## uncovered (110) face of tungsten, surface W atom (bonded to 10 W, and to Si of the adsorbate; 0.1 Å above the adsorbate-free surface's top heavy atom; one of 3 alike) beside reacted SiCl2 (split into ClSi (on W) and Cl (on W)), 0.88 nm⁻² coverage
RPBE ΔSCF on r2SCAN+rVV10 geometries results
remark: its lab check passed, but had no case like this; other products may be lower
W 4f7/2 core-level binding energy (CLBE, Fermi-level reference, aligned to one measured peak): 31.24 eV
ΔE$_B$(W 4f7/2) relative to the substrate line: -0.15 eV